r²SCAN+rVV10 run on RbNa2BiCl6 in R3 finished: n(Rb 4p) per atom summed over filled states = 6.0, occupied Rb 4p band center relative to the valence band maximum = -8.62 eV, n(Bi 6s) per atom summed over filled states = 2.0, occupied Bi 6s band center relative to the valence band maximum = -8.61 eV, n(Bi 6p) per atom summed over filled states = 1.8, n(Cl 3p) per atom summed over filled states = 5.6